Within HSE06 on r2SCAN geometries, an O atom (bonded to 2 In and 1 Ga; 2.53 Å from the defect) at an O vacancy (charge +2; the missing O was bonded to 1 Ga and 2 Zn; nearest metals Zn at 2.0 Å, Zn at 2.0 Å, Ga at 2.6 Å, Ga at 2.9 Å and In at 3.7 Å) in amorphous InGaZnO4 (a-InGaZnO4) (remark: such values missed their lab check; a learned potential made the glass; includes a lasting rearrangement of the glass) is found to have an electric quadrupole coupling constant C_Q of the O-17 nucleus of 4.84 MHz.
the gas-phase reaction Rh(acac)(C2H4)2 → Rh(C2H4)2 + acac (acac: acetylacetonato) was studied in a collision-limit estimate on ωB97M-V//PBE0-D3(BJ) (remark: not checked against measurements; unsure, as CCSD(T) disagrees), where its log10(k∞,max/s⁻¹) at 200 °C equals -17.3, its log10(k∞,max/s⁻¹) at 300 °C equals -10.5 and its log10(k∞,max/s⁻¹) at 400 °C equals -5.8.